an O vacancy with 2 N in place of 2 O beside it near the interface of amorphous HfO2 on amorphous In2O3, 0.0 Å into the amorphous HfO2 from interface 1 | TASK (remark: one site in one model; shallow levels aren't counted; the defect moves or rebonds away from this site; includes a wider rearrangement of the stack) | thermodynamically stable charge state with E_F at the valence band maximum of amorphous In₂O₃ 4 e | equilibrium charge state at E_F = E_C in a-In₂O₃ 0.00 e
reaction CH4* → CH3* + H* on Al-terminated RuAl(100) precovered with 5.6 CH3 per nm², in-plane cell area 1.07 nm² | rev-vdW-DF2 (remark: this method missed its lab check on clean surfaces' barriers) | energy barrier for the surface reaction from the adsorbed initial state 1.48 eV | transition-state energy referenced to the vapor-phase reactant 1.33 eV | transition-state destabilisation relative to the clean surface, both energies referenced to the gas (positive = less stable) -0.05 eV
(111) face of bare copper, ordered monolayer of the amine C4H11N (R-NH2 → RNH2*, R = butyl), 2-molecule cell, 5.21 molecules/nm² | rev-vdW-DF2 (remark: this kind of calculation missed its lab check; not every molecule is bonded to the surface) | adlayer thickness from the outermost atom of the uncoated surface to that of the adsorbates, disregarding hydrogen 7.2 Å
SiH(CH₃)₃/Ir(111) | optB88-vdW//rev-vdW-DF2 (remark: the same calculation in rev-vdW-DF2 missed its lab check on binding energies) | ΔG_ads (harmonic approximation, 200 °C, 10 Pa) 0.51 eV | ΔG_ads (harmonic approximation, 300 °C, 10 Pa) 0.73 eV | ΔG_ads (harmonic approximation, 400 °C, 10 Pa) 0.94 eV
(0001)-oriented wurtzite Al₀.₇₅Y₀.₂₅N between short-circuited nitrogen-terminated NbN(111) electrodes, t_FE = 8 cation layers, ordered alloy (minority-cation zigzag chains), B1-NbN strained to match the FE, single domain, abrupt electrode/FE interfaces | LDA on r2SCAN+rVV10 geometries (remark: the same calculation in HSE06 missed its lab check; the electrode is strained by up to 7.4%; an electrode reconstructed) | n-type SBH (polarization away from the interface) 1.94 eV | Φ_n (P pointing toward the interface) 1.66 eV | hole Schottky barrier height with polarization pointing away from the interface 0.89 eV | p-type SBH (polarization into the interface) 1.17 eV
Al–O bond cleavage by HCl in the aluminum silicate cluster model Al(OH)₂(H₂O)-OSi(OH)₃ in aqueous solution, via initial addition of the incoming ligand to the metal, 1 M etchant as a preformed complex, 3 added explicit waters | ωB97M-V/C-PCM//B3LYP-D4 (remark: this method missed its lab check; the change with temperature is unreliable; the metal has fewer neighbors than in many solids, so may react far more easily than its film; the metal may hold too few waters; ωB97M-V's barriers on metals are below measured ones; forms with a further bridge, which can be much lower, were left out) | log10 k (Eyring, per bond, k in s⁻¹, 80 °C, 1 M preassociated etchant) 6.6
neutral He atom interacting with a neutral Zn atom in vacuum, zero of energy at infinitely separated atoms, lowest electronic state obtained | scalar-relativistic Hartree-Fock (remark: not checked against measurements) | E_int at R = 0.05 Å 11767.5 eV | E_int at R = 0.07 Å 7388.0 eV | E_int at R = 0.1 Å 4339.0 eV | E_int at R = 0.125 Å 3038.0 eV | E_int at R = 0.15 Å 2225.5 eV | E_int at R = 0.2 Å 1285.6 eV
Al(C₂H₅)₂* + TiCl₄* → Al(C₂H₅)₂Cl* + TiCl₃* step on the (110) surface of Al₃Ti with Al termination | rev-vdW-DF2 | transition-state Ti–Cl bond length for the bond being broken 3.50 Å | Al-Cl separation at the saddle point for the nascent bond 2.58 Å | ν_imag of the transition state (magnitude, slab frozen) 61 1/cm | net Bader charge of the adsorbate at the transition state -1.74 e | ZPVE correction to the forward barrier height -0.02 eV
hexafluoroacetylacetone (enol) adsorbed on a free monolayer of MoS2, with one top S in 16 missing, intact molecule, surface coverage 0.72 nm^-2 | r2SCAN+rVV10 | surface deformation energy 0.00 eV | adsorbate distortion energy 0.01 eV | E_int between the deformed adsorbate and surface -0.62 eV | change in nonlocal dispersion energy on adsorption -0.46 eV
In-Zn-O in the amorphous phase (In:Zn at. ratio 1:3), O atom (bonded to 1 In and 3 Zn; 3.96 Å from the defect) at an O vacancy holding two H (charge 0; as two H on metals; the missing O was bonded to 3 In and 1 Zn; nearest metals In at 2.1 Å, Zn at 2.1 Å, In at 2.2 Å, In at 2.6 Å and Zn at 2.9 Å) | HSE06 on r2SCAN geometries (remark: such values missed their lab check; a learned potential made the glass) | ¹⁷O C_Q -2.63 MHz
elementary step MoO₂I₂* + H* → MoO₂I* + HI* on Mo(110) | harmonic transition-state theory on r2SCAN+rVV10//rev-vdW-DF2 (remark: the same calculation in rev-vdW-DF2 missed its lab check on barriers; a bond is so stretched that an adsorbate may be little more than its pieces; no saddle, and the path may rise further) | log10 of the reverse rate constant in s⁻¹ at 300 °C, per site at unit coverages 12.6
aqueous cleavage of the Si-O bond of Si(OSi(OH)3)2(OH)-OSi(OH)3 (a cluster model of SiO2) by water, microsolvated by 3 additional waters, in pure water, associative channel | PBE0-D3(BJ)/SMD//B3LYP-D4 (remark: this method missed its lab check; the change with temperature is unreliable) | log₁₀(k_TST/s⁻¹) per bond (pure H₂O, 80 °C) -0.8 | log₁₀(k_TST/s⁻¹) per bond (pure H₂O, 160 °C) -0.2
TiN(111), with a full layer of O in the places of the next N, and H on one O in three, reaction O-H* + HfCp2Me2 → O-Hf(C5H5)Me2* + CpH (HfCp2Me2 = bis(cyclopentadienyl)dimethylhafnium), 0.93 nm² cell | RPBE//r2SCAN+rVV10 (remark: r2SCAN+rVV10 missed its lab check on barriers; a lower path may exist; a structure isn't fully relaxed; crowded by its periodic images; the path was followed in a higher electronic state; the saddle may be that of another motion) | activation energy from the adsorbed state 1.95 eV | transition-state energy referenced to the reactants at infinite separation 2.22 eV
aqueous conversion of [Ta(HCO3)(OH)4(H2O)] (octahedral, singlet, ligand bound by 1 O, protonated at O) to [Ta(CO3)(OH)3(H2O)] (octahedral, singlet, ligand bound by 2 O), balanced by liquid water; ligand, in any protonation state: carbonate | ωB97M-V/SMD//B3LYP-D4 with 12 explicit outer waters and a learned potential's vibrations (remark: not checked against measurements; unsure by about 10 kJ/mol) | standard Gibbs free energy change at 25 °C 10.0 kJ/mol
Ge(100)-(2×1), with one H on each dimer atom, reaction Ge-H* + SiH2Cl2 → Ge-Cl* + SiH3Cl, 1.28 nm² cell | HSE06-D3(BJ)//r2SCAN+rVV10 (remark: not checked against measurements) | ΔE_rxn (separated reactants → adsorbed products) -0.28 eV | energy of the separated products relative to the separated reactants 0.11 eV | product desorption energy 0.38 eV
rearranged bare monoclinic HfO₂(001) after adsorption of 17.1 HF/nm², surface area of 1.05 nm² per cell | r2SCAN+rVV10 (remark: a rebuilt layer, which a real surface needn't reach; from a provisional projection) | mean ICOHP of the intact Hf–O back bonds before modification, for surface Hf bonded to 3 F of the added atoms -4.44 eV | final-state average ICOHP of the unbroken back bonds to O of surface Hf atoms having 3 added F neighbours -4.52 eV